DFT results

We ran r2SCAN on an O atom (bonded to 2 Ga and 1 Zn at 1.83 to 1.99 Å) in reduced-density amorphous InGaZnO4 (ρ = 5.53 g cm⁻³) (pristine structure from quench run 6) (remark: such values missed their lab check; a learned potential made the glass) and found that its ¹⁷O quadrupolar coupling constant C_Q is 4.67 MHz and its η_Q is 0.88.